r2SCAN run on P63mc GaN containing 2.7×10²¹ cm⁻³ of Ge_N substitutional defects (6.25% of N sites), periodic neutral impurities, r2SCAN lattice of the undoped host, spin-orbit coupling neglected (remark: not checked against measurements; the valence band edge is ill-defined) finished: calculated mean energy of the majority-spin Ge p level in the gap (above the valence band edge) = 0.85 eV, calculated bottom of the majority-spin Ge p level in the gap (above the valence band edge) = -0.19 eV, calculated top of the majority-spin Ge p level in the gap (above the valence band edge) = 1.92 eV, electron filling of the majority-spin germanium p level in the bandgap = 91 %, share on Ge of the majority-spin Ge p level in the gap = 31 %